Computed values

the ErZnAsSe (102) surface [P4/nmm, no. 129] was studied in r2SCAN, where its surface energy equals 0.50 J/m².
LaB2O4Cl [P-1, no. 2] was studied in r2SCAN+U ΔSCF, scaled to measurement, where its est. first 4f-to-5d transition energy of Ce(III) in absorption equals 4.44 eV.
CuHg2InSe4 [Cm, no. 8] was studied in r2SCAN+rVV10, where its total magnetic moment per atom equals 0.00 μB/atom.
Within r2SCANh, GaHf3N2 [P63/mmc] is found to have a calculated band-gap energy of 0.00 eV.
the PbLa3I3 (210) surface [I4132, no. 214] was studied in r2SCAN, where its surface energy equals 0.45 J/m².
ZnAlPSe [R3m] was studied in r2SCAN+rVV10, where its V/N equals 21.3 Å³/atom.
Within r2SCAN, Ag8Al7IrO16 [P-3m1, no. 164] is found to have a total magnetic moment per atom of 0.00 μB/atom.
Within r2SCAN, Ba2VSi2O8 [P4bm, no. 100] (remark: the magnetic order is undecided) is found to have a total magnetic moment per atom of 0.00 μB/atom.